Calculated properties

formula; space group; system; method; remark; work function Φ [eV]
TaNb2VC2; P3m1; (11-20) face, 7.7 Å thin film; DFT (r2SCAN); -; 3.42
CaAuCuGe2; I-4m2; (100) face, 4.2 Å thin film; HSE03; -; 3.68
La3Pd3Ge; Imm2; (010) face, 10.8 Å thin film; SOGGA; -; 3.20
Nb4V2C3; -; (10-10) slab, ~9 Å thick ({11-20} of the parent hexagonal lattice), outermost Nb replaced by W; DFT (PBEsol); -; 3.94
PdNi2InSb; P3m1; (11-20) surface, 4.2 Å film; DFT (PBEsol); -; 4.49
FeRh2Al8; -; (001) film, about 11 Å thick (on the ordered crystal's own axes), with In for the outermost Al; vdW-DF-C09; -; 4.20
Ta2AuAl; P4/mmm; (110) face, 4.0 Å thin film; BEEF-vdW; -; 4.32
V3Ru3Ga2; R3m; (11-20) face, 6.3 Å thin film; DFT (r2SCAN); -; 4.61
AgCuNiSn; Ama2; (010) surface, 8.9 Å film; HSEsol; -; 4.49
TiCoGe; Pnma; (100) face, 6.1 Å thin film; DFT (PBEsol); -; 3.20
NbPtS2Se2; Pm; sheet, 1 layer; rVV10; doubtful; 5.26
Cu2GeS2Te; Imm2; (100) face, 5.9 Å thin film; HSEsol; -; 5.79
Zn2Al7; P-31m; (10-10) surface, 8.5 Å film; DFT (r2SCAN); -; 3.90
Ca2Cu3Ga; P6_3/mmc; (10-10) face, 9.2 Å thin film; DFT (r2SCAN); -; 2.47
Pd3Se; Cmcm; (110) face, 13.6 Å thin film; hybrid DFT (HSE06); -; 5.05
TiPd2; -; (001) slab, thickness of about 9 Å, with substitution of the outermost Pd by Au; vdW-DF3-opt2; -; 5.33